loss of one H atom from adsorbed CH3CH2I to the Ir(111) surface, leaving CH3CHI* and H*, at a CH2CHCH2 precoverage of 2.9 per nm², supercell area of 1.03 nm² by harmonic transition-state theory on rev-vdW-DF2 (remark: this method missed its lab check on clean surfaces' barriers; the layer rearranges into a higher form than its reference, and a lower one may exist; any barrier to entering the layer is left out) => decadic logarithm of the reactive sticking coefficient at 300 °C in the absence of blocking by the layer -5.5
interface between SiO2 and Si(001), Si dangling bond (backed by three Si, a model of the Pb1 centre) near the interface, 0.6 Å into the Si from interface 2, total charge 0, reaction: Si-H + H2S → Si-SH + H2 by DFT (r2SCAN) (remark: one path at one site in one model; not checked against measurements) => backward barrier 1.87 eV
polar orthorhombic HfO2 (space group Pca2_1) with 12.5% of the cations replaced by Sc and 6.25% by W, fully relaxed at zero stress, one Hf26Sc4W2O64 special quasirandom structure, uniform switching path that exchanges the polar and spacer layers by DFT (PBEsol) (remark: the same calculation in r2SCAN+rVV10 missed its lab check; another path to the same state is lower; real films switch at far lower fields) => intrinsic coercive field from the maximum slope of the switching path, forward 11.2 MV/cm, ideal coercive field from the steepest point of the switching energy profile, backward 15.6 MV/cm
BH2I adsorbed on the Mo(111) surface by r²SCAN+rVV10//rev-vdW-DF2 (remark: the same calculation in rev-vdW-DF2 missed its lab check on binding energies; some starts fell apart, so it may be short-lived) => harmonic Gibbs free energy of adsorption at 10 Pa and 200 °C 0.42 eV, harmonic Gibbs free energy of adsorption at 10 Pa and 300 °C 0.64 eV, harmonic Gibbs free energy of adsorption at 10 Pa and 400 °C 0.86 eV
wurtzite GaN, Fe incorporated on the Ga sublattice paired with O incorporated on the N sublattice, charge 0, spin 2, about Cs symmetry, nucleus: Ga with 4 N at 1.91 to 1.96 Å, 3.2 Å from the atom with the most spin, mean of 2 alike by DD-PBE0 on HSE06 geometries => ⁶⁹Ga quadrupole coupling constant -9.36 MHz, local spin population from Voronoi analysis 0.008 electrons
bare 4H-SiC(11-20), O atom (bonded to 3 Si of the surface) of adsorbed atomic O, coverage 0.93 per nm² by r²SCAN ΔSCF on r²SCAN+rVV10 geometries (remark: a bond of the surface opens) => O 1s binding energy (referenced to the vacuum level of the adsorbate-free surface, calibrated to one measured line) 537.79 eV
amorphous gallium zinc oxide with an atomic Ga:Zn ratio of 2:1, Ga atom (bonded to 4 O; 3.00 Å from the defect) at an O vacancy holding one H (charge -1; as H on metal; the missing O was bonded to 2 Ga and 2 Zn; nearest metals Ga at 1.8 Å, Zn at 2.1 Å, Zn at 2.1 Å, Ga at 2.4 Å and Ga at 3.3 Å) by DFT (r2SCAN) (remark: such values missed their lab check; a learned potential made the glass; metals trap two of the electrons; includes a lasting rearrangement of the glass) => C_Q (e²qQ/h) of ⁷¹Ga 10.7 MHz, EFG asymmetry parameter η 0.44
H3PO4-assisted hydrolysis of the Si–O bond in the SiO2 cluster model SiF3-OSi(OH)F2 in aqueous solution, microsolvated by 3 extra waters, 1 mol/L etchant, associative route by ωB97M-V/SMD//B3LYP-D4 (remark: this method missed its lab check) => electronic energy of the reactant complex relative to the isolated reactants -55.3 kJ mol⁻¹, E_el(INT1, adduct) − E_el(separated reactants) -65.1 kJ mol⁻¹, electronic energy change from the isolated reactants to transition state 2 (hydrogen transfer) -59.2 kJ mol⁻¹, E_el(INT2, adduct) − E_el(separated reactants) -70.7 kJ mol⁻¹, electronic energy change from the separated reactants to transition state 3 (hydrogen transfer) -29.4 kJ mol⁻¹, electronic energy of the third intermediate (an adduct) with respect to the isolated reactants -31.1 kJ mol⁻¹